Calculated properties

triclinic Li₂Ag₄P₆O₁₈·2H₂O [P1̄] | DFT-r2SCAN | r2SCAN gap without SOC 2.93 eV
tetragonal Ra₂TeSe₂ [I4/mmm] | DFT-HSE06 | calculated VBM–CBM gap 2.05 eV
monoclinic Sr₂Ge₃O₈ [C2/m] | DFT-r2SCAN | hole eff. mass (b direction) 2.5 mₑ | mh* (3° from a) 4.4 mₑ | hole eff. mass (3° from ab-plane normal) 13 mₑ
hexagonal Mn₃Al₉Ge [P6₃/mmc] | DFT-r2SCAN | formation enthalpy -0.17 eV/atom